{"formula": "Sc4InAlN6 (scandium indium aluminum nitride)", "sg": "P3m1", "case": "C replacing N (C(N)) (site 1 of 6), 1 out of 24", "xc": "MACE-MPA-0+D3(BJ) (machine-learned potential)", "substitution energy [eV]": 3.53}
{"formula": "ScFe6Ga6", "sg": "C2/m", "case": "Hg substituting for Ga (site 2 of 3), 1 in 12", "xc": "DFT-PBEsol", "remark": "doubtful: it relaxed to a cell whose proportions differ from the given one's by over 8%", "substitution energy [eV]": 1.41}
{"formula": "Zn-In compound Zn2In3", "sg": "P63/mmc", "case": "Cd replacing In (Cd(In)) (10-fold site), 1 out of 18", "xc": "DFT (LDA)", "remark": "doubtful: it includes the strain energy of another functional's geometry", "substitution energy [eV]": 0.13}
{"formula": "Cd3Zn3Se5Te", "sg": "P3m1", "case": "I replacing Se (I(Se)) (site 2 of 5), 1 out of 15", "xc": "DFT-r2SCAN", "substitution energy [eV]": 1.50}
{"formula": "Co4Ga3Ge (cobalt gallium germanide)", "sg": "P4/mmm", "case": "Fe replacing Co (Fe(Co)) (8-fold site), 1 out of 16", "xc": "DFT-r2SCAN", "remark": "doubtful", "substitution energy [eV]": 0.78}
{"formula": "SrBiO3", "sg": "C2/c", "case": "Te substituting for Bi (site 2 of 2), 1 in 8", "xc": "PET-OMat-S (machine-learned potential)", "substitution energy [eV]": -1.32}
{"formula": "CaYAgIn", "sg": "F-43m", "case": "Ge substituting for In, 1 in 8", "xc": "r2SCAN+rVV10", "substitution energy [eV]": -0.70}
{"formula": "Mg-Y-Zn compound MgY3Zn4", "sg": "R-3m", "case": "Mn replacing Mg (Mn(Mg)), 1 out of 4", "xc": "r2SCAN+rVV10", "remark": "doubtful: it includes the strain energy of another functional's geometry", "substitution energy [eV]": 0.52}
{"formula": "ordered Zr0.5Ti0.5TaSi4", "sg": "Pmm2", "case": "Pb replacing Ti (Pb(Ti)), 1 out of 4", "xc": "SevenNet-0 (machine-learned potential)", "substitution energy [eV]": 4.54}
{"formula": "ZrTe5 (zirconium pentatelluride)", "sg": "Cmcm", "case": "Sn replacing Zr (Sn(Zr)), 1 out of 6", "xc": "r2SCAN+rVV10", "remark": "doubtful", "substitution energy [eV]": 4.34}
{"formula": "Heusler TiCu2Al", "case": "Pd replacing Cu (Pd(Cu)), 1 out of 16", "xc": "DFT-PBEsol", "remark": "doubtful", "substitution energy [eV]": -1.08}
{"formula": "monoclinic tungstia", "sg": "P21/c", "case": "Pd replacing W (Pd(W)) (site 1 of 2), 1 out of 8", "xc": "DFT-r2SCAN", "remark": "doubtful: it includes the strain energy of another functional's geometry", "substitution energy [eV]": 12.14}
{"formula": "Cs4Au2AsBi", "sg": "Amm2", "case": "Sb replacing Bi (Sb(Bi)), 1 out of 4", "xc": "DFT-r2SCAN", "substitution energy [eV]": -0.36}
{"formula": "arsenopyrite-type IrN2", "case": "Er replacing Ir, 1-in-12 replacement", "xc": "DFT-r2SCAN", "remark": "doubtful: it includes the strain energy of another functional's geometry", "substitution energy [eV]": -2.69}
{"formula": "Hf3Zn3N", "sg": "Fd-3m", "case": "Al substituting for Zn (12-fold site), 1 in 12", "xc": "DFT-r2SCAN", "substitution energy [eV]": -0.35}
{"formula": "Rh2WO6 (rhodium tungsten oxide)", "sg": "P42/mnm", "case": "Cr replacing W (Cr(W)), 1 out of 4", "xc": "DFT-PBEsol", "substitution energy [eV]": 1.47}
{"formula": "HfPt2S3Se3", "case": "N substituting for S (site 2 of 3) in a sheet, 1 in 9", "xc": "DFT (LDA)", "remark": "doubtful: it includes the strain energy of another functional's geometry", "substitution energy [eV]": 2.69}
{"formula": "orthorhombic dibarium silicate", "case": "Na replacing Ba (Na(Ba)) (20-fold site), 1 out of 8", "xc": "BEEF-vdW", "substitution energy [eV]": 4.55}
{"formula": "2H-silver nickel oxide", "sg": "P63/mmc", "case": "Mg replacing Ag (Mg(Ag)), 1 out of 8", "xc": "DFT-PBEsol", "substitution energy [eV]": -1.95}
{"formula": "ordered Ta0.5Nb0.5SiP", "sg": "P4mm", "case": "C replacing P (C(P)) (next to 4 Nb, 4 P and 1 Ta), 1 out of 16", "xc": "TM", "remark": "doubtful: it includes the strain energy of another functional's geometry", "substitution energy [eV]": 3.19}
{"formula": "ZnTe (zinc telluride)", "sg": "Pmmn", "case": "Ga replacing Zn (Ga(Zn)) (site 1 of 2), 1 out of 12", "xc": "MACE-MPA-0+D3(BJ) (machine-learned potential)", "remark": "doubtful: it relaxed to a cell whose proportions differ from the given one's by over 8%", "substitution energy [eV]": 0.12}
{"formula": "Pd7AlGe2 (palladium aluminum germanide)", "sg": "I4/mmm", "case": "Ga replacing Ge (Ga(Ge)), 1 out of 6", "xc": "PET-OMat-S (machine-learned potential)", "substitution energy [eV]": -0.07}
{"formula": "La8As3P3N", "sg": "R-3m", "case": "O replacing P (O(P)), 1 out of 6", "xc": "DFT-HSE06", "substitution energy [eV]": -1.43}
{"formula": "A15 niobium-three-tin", "case": "In replacing Sn (In(Sn)), 1 out of 8", "xc": "DFT-r2SCAN", "substitution energy [eV]": 0.77}